DFT results

Ag₂Cu₄Pt (No. 44) by PET-OMAD-S (machine-learned potential) -> lowest zone-centre optic mode frequency (negative when imaginary) 52.20 cm^-1
Ga₃PAs₂ (No. 119) by GGA-PBEsol -> lowest zone-centre optic mode frequency (negative when imaginary) 69.40 cm^-1
anti-CdCl2-type Cs₂O (No. 166), +3% equibiaxial strain in (0001), other strain components zero by GGA-PBEsol -> lowest zone-centre optic mode frequency (negative when imaginary) 50.61 cm^-1, average high-frequency dielectric constant 4.501, zero-frequency electronic refractive index (directional average) 2.122
Au₂CuPbSe₄ (No. 121) by PET-OMat-S (machine-learned potential) -> lowest zone-centre optic mode frequency (negative when imaginary) 19.43 cm^-1